Calculated properties

With r2SCAN+rVV10, we obtain for the reaction Si-H* + AlMe2Cl → Si-AlMeCl* + CH4 (ligand exchange on a hydrogen-ended surface) on (2×1) dimer reconstruction of silicon (100) bearing one chemisorbed hydrogen atom on each dimer atom (1.18 nm² cell) a zero-point correction to the activation barrier (from the adsorbed state) of -0.01 eV, a zero-point correction to the transition-state energy (relative to the separated reactants) of 0.01 eV, a zero-point correction to the adsorption energy before reaction of 0.02 eV and a zero-point correction to the reaction energy (from the separated reactants to the separated products) of 0.07 eV.